Computed values

With rev-vdW-DF2, we obtain for NO adsorbed on Si-terminated tetragonal MoSi2(112) (remark: the surface itself rearranges) a nearest surface Si distance from adsorbate N of 1.76 Å, a nearest surface Si distance from adsorbate O of 1.74 Å and a length of the N–O bond in the adsorbed state of 1.46 Å.
With rev-vdW-DF2, we obtain for SiH(NMe2)3 adsorbed on bare CoSi2(111), ending in a Si-Co-Si trilayer (0.91 intact molecules per nm²) (remark: at best metastable, as a reacted form is lower in r2SCAN+rVV10) a minimum N-Si distance between adsorbate N and surface Si of 2.15 Å.
Calculations on SiMe3(NHSiMe3) adsorbed on bare NiSi(010), in the setting Pnma, whose b is the shortest axis (0.44 intact molecules per nm²) with r2SCAN+rVV10 (remark: the thin slab distorts; the surface is metastable, as it has a lower form; at best metastable, as a reacted form is lower in r2SCAN+rVV10) yield a minimum N-Si distance between adsorbate N and surface Si of 2.03 Å, a largest change in Si-N bond length on adsorption of 0.136 Å, a largest change in Si-C bond length on adsorption of -0.022 Å and a largest change in N-H bond length on adsorption of 0.019 Å.
With rev-vdW-DF2, we obtain for adsorbed SiH<sub>2</sub>N(CH<sub>3</sub>)<sub>2</sub> on the Si termination of C49-TiSi<sub>2</sub>(021) (indexed with a < c < b) a nearest surface Si distance from adsorbate N of 1.92 Å, a nearest surface Ti distance from adsorbate Si of 2.63 Å, a shortest bond from adsorbate Si to surface Si of 2.77 Å, a nearest surface Ti distance from adsorbate H of 1.85 Å, a d<sub>max</sub>(C-N) within the adsorbate of 1.50 Å and a length of the N–Si bond in the adsorbed state of 1.99 Å.
With r2SCAN+rVV10, we obtain for NH<sub>2</sub> adsorbed on silicon (100)-(2×1) terminated with one F per dimer atom (0.85 intact molecules per nm²) (remark: at best metastable, as a reacted form is lower in r2SCAN+rVV10; a bond of the surface opens) a minimum N-Si distance between adsorbate N and surface Si of 1.70 Å and a largest change in N-H bond length on adsorption of -0.017 Å.